First-principles data

At the MS-PBEl level, Ti6Al2P [P-62m] shows an average DOS within approximately ±0.2 eV of the Fermi level of 0.767 states/eV per atom. According to GGA-PBEsol, BaMg2Cu2 [I4/mmm] (+0.75% uniaxial strain along [001]) has a min. optical phonon freq. at Γ (imag. as negative) of 95.84 cm^-1.